{"formula": "monoclinic HfZrMo4O16", "sg": "Pm", "case": "(001) biaxial strain, ε = +0.8%", "xc": "HSE06", "theoretical smallest direct gap [eV]": 4.843}
{"formula": "monoclinic In3Al2As2Sb3", "sg": "Cm", "xc": "HSE06", "theoretical smallest direct gap [eV]": 0.809}
{"formula": "hexagonal RbLaS2", "sg": "P63/mmc", "xc": "r²SCANh", "theoretical smallest direct gap [eV]": 3.793}
{"formula": "tetragonal Rb2TeO4", "sg": "I4/mmm", "xc": "LDA", "theoretical smallest direct gap [eV]": 2.301}
{"formula": "orthorhombic SrCaZnP2", "sg": "Cmc21", "xc": "HSE06", "theoretical smallest direct gap [eV]": 1.841}
{"formula": "monoclinic Sr2Bi2O2Se3", "sg": "C2/m", "case": "(001) biaxial strain, ε = -3%", "xc": "HSE06", "theoretical smallest direct gap [eV]": 1.942, "E_strain [meV per atom]": 14.40, "mean in-plane stress σ∥ (positive = tensile) [GPa]": -3.199}
{"formula": "Sr6N2BiSb", "sg": "Fm-3m", "xc": "HSE06", "theoretical smallest direct gap [eV]": 0.958}
{"formula": "monoclinic SiS2", "sg": "C2/m", "xc": "B3LYP", "theoretical smallest direct gap [eV]": 2.256}
{"formula": "hexagonal W2MoSe6", "sg": "P-6m2", "case": "at p = 1.5 GPa", "xc": "HSE06+D3", "theoretical smallest direct gap [eV]": 1.922, "hole conductivity effective mass (directional harmonic mean) [m_e]": 0.815}
{"formula": "monoclinic Ti4SnS10", "sg": "C2/m", "xc": "HSE06+D3(BJ)", "theoretical smallest direct gap [eV]": 1.020}
{"formula": "triclinic C10H6N2O2", "sg": "P-1", "xc": "r²SCAN+D3(BJ)+SOC", "theoretical smallest direct gap [eV]": 2.074}
{"formula": "thortveitite-type In2Si2O7", "xc": "HSE06", "theoretical smallest direct gap [eV]": 4.739}
{"formula": "tetragonal SrPdTe", "sg": "I41md", "xc": "r²SCAN", "theoretical smallest direct gap [eV]": 0.571}
{"formula": "trigonal CsPO2", "sg": "P3121", "xc": "HSE06", "theoretical smallest direct gap [eV]": 4.477, "hole conductivity effective mass (directional harmonic mean) [m_e]": 1.492}
{"formula": "cubic Cu6SnWSe8", "sg": "F-43m", "xc": "LDA", "remark": "doubtful: the gap is so narrow that the bands may be crossed or inverted", "theoretical smallest direct gap [eV]": 0.025}
{"formula": "rhombohedral CaZnCdTeO6", "sg": "R3", "xc": "LMBJ", "theoretical smallest direct gap [eV]": 4.204}